{"compound": "diamond cubic Si", "space_group": "Fd-3m", "system": "Hf in an interstitial position, most stable configuration on the diffusion path", "method": "DFT-r2SCAN", "remark": "this method missed its lab check", "trace of the relaxation volume tensor for q = +1, EF at the VBM [Å³]": 13.8, "relaxation volume for q = +1, EF at the CBM [Å³]": 11.0}
{"compound": "gas-phase reaction SeHMe → SeMe + H", "method": "a collision-limit estimate on PBE0-D3(BJ)", "remark": "not checked against measurements", "upper bound on log10(k∞/s⁻¹) at 200 °C": -17.8, "upper bound on log10(k∞/s⁻¹) at 300 °C": -11.9, "upper bound on log10(k∞/s⁻¹) at 400 °C": -7.8}
{"compound": "clean (0001) surface of ruthenium", "system": "O atom (in C3NiO3; bonded to C; O-C 1.17 Å; one of 2 alike) of the adsorbed product of the step Ni(CO)4 → Ni(CO)3* + CO*, 0.99 nm⁻² coverage", "method": "RPBE ΔSCF on r2SCAN+rVV10 geometries", "remark": "its lab check passed, but had no case like this; the product may have lower forms", "O 1s core-level binding energy (CLBE, Fermi-level reference, aligned to one measured peak) [eV]": 531.25}
{"compound": "the gas-phase dissociative electron attachment e⁻ + Sb(CF3)Cl2 → SbCl2 + CF3⁻", "method": "CCSD(T)//ωB97X-D3(BJ)", "remark": "not checked against measurements", "0 K thermochemical threshold energy [eV]": 0.52}
{"compound": "wurtzite GaN", "system": "defect pair of a N vacancy defect and a P-for-N substitution, charge 0, spin 1/2, about Cs symmetry, nucleus: P with 4 Ga at 2.21 to 2.26 Å, part of the defect, 3.57 Å from the atom with the most spin", "method": "r2SCAN on HSE06 geometries", "spin-up minus spin-down electron count in the atom's Voronoi cell [electrons]": -0.005}
{"compound": "tetragonal (P42/nmc) Hf0.5Zr0.5O2 with Al on 12.5% of the cation sites, Ce on 6.25% of the cation sites and compensating vacancies on 3.12% of the O sites", "system": "stress-free, one quasi-random Hf13Zr13Al4Ce2O62 cell", "method": "r2SCAN+rVV10", "remark": "the tetragonal cell is distorted, and is tetragonal only on average", "volume per cation [Å³]": 33.46}
{"compound": "bare β-Si3N4(0001)", "system": "C atom (in C2H5Zn; bonded to 2 H, C and Zn, and to Si of the surface) of reacted ZnEt2 (split into C2H5Zn (on N and Si) and C2H5 (on Si)), coverage 0.67 per nm²", "method": "PBEsol ΔSCF on r2SCAN+rVV10 geometries", "remark": "not checked against measurements; the surface is metastable, as it has a lower form; other products may be lower", "core-level C 1s binding-energy shift (relative to C bonded to 2 H, C and Zn in gaseous ZnEt2) [eV]": 0.65}
{"compound": "Pca2₁ ZrO2 with 3.12% Te on the cation sites", "system": "0 GPa, Zr31TeO64 quasirandom supercell, single configuration", "method": "r2SCAN+rVV10", "remark": "not checked against measurements", "unit-cell edge length a [Å]": 5.283, "unit-cell dimension along the b axis [Å]": 5.068, "unit-cell edge c [Å]": 5.088}
{"compound": "TiAl", "space_group": "P4/mmm", "system": "isolated [001] nanowire with a diameter of 0.95 nm, made, indices of the four-atom cell, 18 atoms per repeat, as Al9Ti9, 300 K, current along the wire", "method": "PBEsol on rescaled r2SCAN geometries", "remark": "not checked against measurements", "ballistic conductance Gb [G₀]": 4.41, "area-normalized ballistic conductance [×10¹⁵ S/m²]": 0.486, "ballistic conductance per unit area normalised by its bulk value": 0.655, "bulk-normalized conductivity (CRTA, same τ as bulk)": 0.299, "percentage of ballistic conductance carried by majority-spin electrons [%]": 47}
{"compound": "aqueous equilibrium [Sn(H2O)6]⁴⁺ + F⁻ ⇌ [SnF(H2O)5]³⁺ + H2O", "method": "PBE0-D3(BJ)/SMD//B3LYP-D4 with 12 explicit outer waters", "remark": "the same calculation in ωB97M-V/SMD missed its lab check; the method's mean absolute error on like measurements is 2.2 log units", "lg K for complex formation at 25 °C": 10.4}
{"compound": "gas-phase ion-pair formation e⁻ + P(NMe2)3 → P(NMe2)2⁺ + NMe2⁻ + e⁻", "method": "PBE0-D3(BJ)//ωB97X-D3(BJ)", "remark": "not checked against measurements", "0 K thermochemical threshold energy [eV]": 7.93}
{"compound": "the reaction Pt(CH3)2(cod)(g) + SiH4(g) → PtSi(s) + 2 CH2CHCCH(g) + 4 H2(g) + 2 CH3(g)", "system": "cod: 1,5-cyclooctadiene", "method": "RPBE//rev-vdW-DF2", "remark": "this method missed its lab check, putting depositions too far uphill", "electronic energy of reaction [eV]": 6.44, "reaction Gibbs energy at 200 °C with all gaseous species at partial pressures of 1 bar [eV]": 1.00, "reaction Gibbs energy at 300 °C with all gaseous species at partial pressures of 1 bar [eV]": 0.06, "reaction Gibbs energy at 400 °C with all gaseous species at partial pressures of 1 bar [eV]": -0.90}
{"compound": "wurtzite-structure GaN containing 16.7 at.% zinc and 16.7 at.% zirconium relative to total cations", "system": "(0001) film, in-plane biaxial strain +2%, a single quasi-random Ga32Zn8Zr8N48 configuration", "method": "DFT (LDA)", "remark": "not checked against measurements", "piezoelectrically stiffened longitudinal sound velocity along the c axis [km s⁻¹]": 6.74}
{"compound": "cyclo-C(CHC)CHCHCHCHCH adsorbed on Mo(111)", "method": "r2SCAN+rVV10//rev-vdW-DF2", "remark": "the same calculation in rev-vdW-DF2 missed its lab check", "E_f (vs. CH4(g), H2(g)) [eV]": 7.22}
{"compound": "Rh(111) substrate with a pseudomorphic V coating", "system": "θ = 3 ML", "method": "r2SCAN+rVV10", "remark": "the slab's magnetism may be an artefact", "work function, φ [eV]": 4.72, "shortest distance between the first layer and substrate Rh atoms [Å]": 2.56, "q_Bader per atom (first layer) [e]": 0.42, "unsigned Hirshfeld spin moment per atom in the outermost layer [Bohr magnetons]": 0.92, "top-layer d-band center, εd − EF [eV]": 0.65}
{"compound": "amorphous InGaZnO4", "system": "O atom (bonded to 2 In, 1 Ga and 1 Zn; 3.74 Å from the defect) at interstitial H (charge +1; as a hydroxyl; nearest metals In at 2.5 Å, In at 2.7 Å, In at 2.7 Å, Ga at 2.7 Å and Ga at 2.8 Å)", "method": "DFT-r2SCAN", "remark": "not checked against measurements; a learned potential made the glass; without the cell's charged background, about 0.2 eV higher per unit of positive charge; with the core hole its sign may differ", "O 1s XPS binding energy shift (initial-state approximation) referenced to the mean of all O sites in the defect-free film [eV]": 0.34, "ΔEB(O 1s, initial state) with respect to the same site in the defect-free cell [eV]": 0.05}
{"compound": "Sc3OsC4", "space_group": "C2/m", "system": "r2SCAN structure, axes b < c < a", "method": "PBEsol + Boltzmann transport with a constant relaxation time", "remark": "the same calculation in r2SCAN missed its lab check on Hall coefficients for a constant mean free path; may not be converged; so anisotropic that a polycrystal's value can lie far from the mean", "directional mean of the ordinary Hall coefficient for ωcτ ≪ 1 at 295 K (RH < 0 for electrons) [×10⁻¹⁰ m³/C]": 1.32}
{"compound": "the reaction SiH3SiH2* → SiH3* + SiH2* on Si/Ti-terminated C54-TiSi2(131) (axes a < b < c)", "method": "RPBE//rev-vdW-DF2", "remark": "an adsorbate has partly split", "Ea from the adsorbed reactant [eV]": 0.08}
{"compound": "polar dissociation of an isolated CoH2F molecule to CoHF⁺ and H⁻ by electron impact", "method": "ωB97M-V//ωB97X-D3(BJ)", "remark": "not checked against measurements; a ground state's spin is unsure; a species has a lower, rearranged form; spin-contaminated", "0 K thermochemical threshold energy [eV]": 10.44}
{"compound": "amorphous In-Zn oxide (In:Zn = 1:3)", "system": "O atom (neighbours Zn at 1.98 Å (which has 4 O), Zn at 1.99 Å (4 O), Zn at 2.06 Å (3 O), In at 2.10 Å (5 O); 2.74 Å from the defect) at an O vacancy (charge 0; the missing O was bonded to 2 In and 2 Zn; nearest metals Zn at 1.6 Å, Zn at 1.8 Å, In at 1.9 Å, In at 2.8 Å and Zn at 2.9 Å), 1 eV broadening, energy scale calibrated to ZnO's measured peak", "method": "r2SCAN with half a core hole", "remark": "not checked against measurements; a learned potential made the glass", "oxygen K-edge photoabsorption cross section at peak 1 of 3 [Mb]": 0.77, "oxygen K-edge photoabsorption cross section at peak 2 of 3 [Mb]": 0.93, "σ_peak (O K-edge XAS, peak 3 of 3) [Mb]": 0.95}
{"compound": "β-SiC", "system": "Mo-for-Si substitution, q = +2, defect density 1×10²⁰ cm⁻³, without phonon-carrier scattering", "method": "HSE06 (partly with r2SCAN force constants) + T-matrix and Boltzmann transport", "remark": "the same calculation in r2SCAN missed its lab check on dopants that give free carriers; the defect's scattering is probably a little low; may not be converged in the phonon mesh; from a small supercell, whose images affect the defect strongly", "lattice thermal conductivity at 300 K with defect scattering from force-constant changes only [W/(m·K)]": 341}
{"compound": "m-Hf0.5Zr0.5O2 (111) slab in vacuum (P21/c, 5 cation layers)", "system": "alternating Hf and Zr planes, 5 H2O adsorbed per 49 Å² cell on each surface", "method": "r2SCAN+rVV10", "remark": "not checked against measurements; some molecules are loosely bound and turn easily; sensitive to the arrangement of H", "⟨dM–O⟩ for μ_3-O at the lower-E_vac surface [Å]": 2.11, "mean Bader charge on O atoms coordinated by 3 cations on the lower-vacuum-level face [e]": -1.31, "⟨dM–O⟩ for μ_4-O at the lower-E_vac surface [Å]": 2.18, "mean Bader charge on O atoms coordinated by 4 cations on the lower-vacuum-level face [e]": -1.35, "mean d(cation–OH) for OH bonded to 1 cation on the face with lower E_vac [Å]": 2.17, "average partial charge (Bader) on OH attached to 1 cation on the face where the vacuum level is lower [e]": -0.70}
{"compound": "non-crystalline In–Ga–Zn oxide with [In]:[Ga]:[Zn] = 5:1:3", "system": "15 O atoms (those within 4 Å of the defect) at an O vacancy holding one H (charge +1; as H on metal; the missing O was bonded to 3 In and 1 Zn; nearest metals In at 2.0 Å, In at 2.2 Å, Zn at 2.2 Å, In at 2.7 Å and In at 3.5 Å)", "method": "DFT-r2SCAN", "remark": "not checked against measurements; a learned potential made the glass; without the cell's charged background, about 0.2 eV higher per unit of positive charge", "mean O 1s binding energy shift in the initial-state approximation, relative to the same atoms without the defect [eV]": 0.09}
{"compound": "aqueous-phase oxidation of Si(SiH3)2(OH)-SiH3 (a model cluster for silicon) by HO2⁻ at the Si-Si bond", "system": "1 further explicit water, etchant at 1 mol/L, multistep oxidation", "method": "ωB97M-V/C-PCM//B3LYP-D4", "remark": "this method missed its lab check; the change with temperature is unreliable; with so few waters the separated reactants lie too high, so the etchant seems too reactive", "log10 of the per-bond transition state theory rate in s⁻¹ at 80 °C in 1 M etchant": 9.6}